DFT results

According to MACE-MPA-0+D3(BJ) (machine-learned potential), AgInSnTeSe₃ [#1] has a heat of formation of -0.33 eV atom⁻¹.

At the BLYP level, KRuSe2 [R3m] shows a heat of formation of -0.54 eV atom⁻¹.

According to MACE-MPA-0 (machine-learned potential), Zn4AsPN6 [Cm] has a heat of formation of -0.19 eV atom⁻¹.

At the r2SCAN level, Ru₂NiAl₃ [#65] shows a heat of formation of -0.78 eV atom⁻¹.